DFT results

Compound & Symmetry & Theory & Calculated density [g/cm³] & Mean NN distance [Å] & Lattice constant a [Å] & b [Å] & Unit-cell edge length c [Å] & Conventional-cell β [°] \\
\hline
TiTa2Al9 & C2/m, No. 12 & PBEsol & 5.793 & 2.697 & 9.351 & 3.822 & 11.46 & 114.0 \\